First-principles data

an isolated Rh adatom at the A-type step (square microfacet) of Os(0001) was studied in transition-state theory on RPBE with r2SCAN+rVV10's prefactor (remark: the same calculation in r2SCAN+rVV10 missed its lab check on barriers), where its rate per path of descending the step by a hop (25 °C) equals 36 s⁻¹, its rate per path of descending the step by a hop (100 °C) equals 5600 s⁻¹, its rate per path of descending the step by a hop (250 °C) equals 1.8e+06 s⁻¹ and its rate per path of descending the step by a hop (400 °C) equals 4.3e+07 s⁻¹. a single In adatom at an A step (with a square microfacet) of Cu(111) was studied in transition-state theory on PBEsol with r2SCAN+rVV10's prefactor (remark: the same calculation in r2SCAN+rVV10 missed its lab check on barriers), where its rate per path of descending the step by a hop (25 °C) equals 1.7e+07 s⁻¹, its rate per path of descending the step by a hop (100 °C) equals 1.5e+08 s⁻¹, its rate per path of descending the step by a hop (250 °C) equals 1.8e+09 s⁻¹ and its rate per path of descending the step by a hop (400 °C) equals 7e+09 s⁻¹. Within transition-state theory on RPBE, Fe adatom at a close-packed Ni(100) step (remark: the same calculation in r2SCAN+rVV10 missed its lab check on barriers) is found to have a rate per path of descending the step by a hop (25 °C) of 6.4e-06 s⁻¹, a rate per path of descending the step by a hop (100 °C) of 0.024 s⁻¹, a rate per path of descending the step by a hop (250 °C) of 280 s⁻¹ and a rate per path of descending the step by a hop (400 °C) of 50000 s⁻¹. a single Mo adatom at an A step (with a square microfacet) of Pd(111) was studied in transition-state theory on PBEsol (remark: the same calculation in r2SCAN+rVV10 missed its lab check on barriers; the adatom is metastable, as it's lower once it enters or rearranges the surface; functionals disagree on its spin), where its rate per path of descending the step by a hop (25 °C) equals 2.4e-09 s⁻¹, its rate per path of descending the step by a hop (100 °C) equals 4.6e-05 s⁻¹, its rate per path of descending the step by a hop (250 °C) equals 3.4 s⁻¹ and its rate per path of descending the step by a hop (400 °C) equals 1700 s⁻¹. Within transition-state theory on RPBE with PBEsol's prefactor, an isolated Ir atom adsorbed at the B-type ledge of Zr(0001) (triangular microfacet geometry) (remark: the same calculation in r2SCAN+rVV10 missed its lab check on barriers; the program warned about an electronic state; the slab's magnetism may be an artefact) is found to have a rate per path of descending the step by a hop (25 °C) of 1.2e-18 s⁻¹, a rate per path of descending the step by a hop (100 °C) of 1.5e-12 s⁻¹, a rate per path of descending the step by a hop (250 °C) of 1.3e-05 s⁻¹ and a rate per path of descending the step by a hop (400 °C) of 0.088 s⁻¹. an isolated Sb adatom at the A-type step (square microfacet) of Ag(111) was studied in transition-state theory on PBEsol with r2SCAN+rVV10's prefactor (remark: the same calculation in r2SCAN+rVV10 missed its lab check on barriers), where its rate per path of descending the step by a hop (25 °C) equals 6.1 s⁻¹, its rate per path of descending the step by a hop (100 °C) equals 1200 s⁻¹, its rate per path of descending the step by a hop (250 °C) equals 480000 s⁻¹ and its rate per path of descending the step by a hop (400 °C) equals 1.3e+07 s⁻¹. Within transition-state theory on r2SCAN+rVV10 with PBEsol's prefactor, an isolated Pd adatom at the A-type step (square microfacet) of Rh(111) (remark: this method missed its lab check on barriers; the slab's magnetism may be an artefact) is found to have a rate per path of descending the step by a hop (25 °C) of 260 s⁻¹, a rate per path of descending the step by a hop (100 °C) of 24000 s⁻¹, a rate per path of descending the step by a hop (250 °C) of 4.3e+06 s⁻¹ and a rate per path of descending the step by a hop (400 °C) of 7.6e+07 s⁻¹.